{"formula": "Fe5CoGe6", "sg": "P2/m", "xc": "DFT (PBEsol)", "mean density of states in a window of roughly ±0.4 eV centred on EF [states/eV per atom]": 0.792, "spin polarization P close to the Fermi level [%]": -50.14, "maximum site-projected spin moment [μ_B]": 1.448}
{"formula": "A15 Ta3Au", "sg": "Pm-3n", "case": "Na_Ta defect, 1 in 24", "xc": "SG4", "mean density of states in a window of roughly ±0.4 eV centred on EF [states/eV per atom]": 0.977}
{"formula": "L12 Ni3In", "case": "W_In defect, 1 in 8", "xc": "DFT (r2SCAN)", "mean density of states in a window of roughly ±0.4 eV centred on EF [states/eV per atom]": 0.715, "spin polarization P close to the Fermi level [%]": -37.98, "net μ_spin per cell [μ_B]": 4.423, "maximum site-projected spin moment [μ_B]": 0.233}
{"formula": "1T-PdSe2", "xc": "rVV10", "mean density of states in a window of roughly ±0.4 eV centred on EF [states/eV per atom]": 0.434}
{"formula": "LaPt4Ni", "sg": "P-31m", "case": "V_La^{0} defect (next to 6 Ni and 12 Pt), 36-atom cell", "xc": "DFT (r2SCAN)", "mean density of states in a window of roughly ±0.4 eV centred on EF [states/eV per atom]": 0.767}
{"formula": "Sr2Zn3Al5", "sg": "P-4m2", "case": "Al_Zn^{0} defect (4-fold site), 30-atom cell", "xc": "MS1", "mean density of states in a window of roughly ±0.4 eV centred on EF [states/eV per atom]": 0.319}
{"formula": "Ba5Ga5Sn", "sg": "P-6m2", "case": "Hf_Ba defect (14-fold site), 1 in 15", "xc": "DFT-LDA", "mean density of states in a window of roughly ±0.4 eV centred on EF [states/eV per atom]": 0.443}
{"formula": "Ba2Al7Ge", "sg": "P-4m2", "xc": "TM", "mean density of states in a window of roughly ±0.4 eV centred on EF [states/eV per atom]": 0.299}